We ran r²SCAN+rVV10 on a free-standing (110) film of 6 cation layers cut from rutile (P42/mnm) TiO2 (2×1 cell, bare, doped with 2 Sm for Ti and 1 O vacancy per 38 Å² cell, dopants in the outermost cation layer) (remark: not checked against measurements; includes a lasting rearrangement of the host) and found that its solution energy (taking up bixbyite Sm2O3 and giving off rutile TiO2) is 0.319 eV per Sm and its doping-induced change in the vacuum level difference (dopant-side surface minus opposite surface) is -0.39 eV.